Simulation summary

Calculations on MgAl₂Ge₂O₈ (space group P1̄) with r2SCAN+rVV10 yield a formation energy per atom of -2.57 eV atom⁻¹.

Calculations on Ca₃Ge₉B₃₆C (space group R3m) with r²SCAN yield a formation energy per atom of -0.23 eV atom⁻¹.

With r²SCAN, we obtain for Li₄Sm₃Ge₄ (space group Immm) a formation energy per atom of -0.76 eV atom⁻¹.

With r²SCAN, we obtain for ZrTi₂Ge (space group I4̄) a formation energy per atom of -0.49 eV atom⁻¹.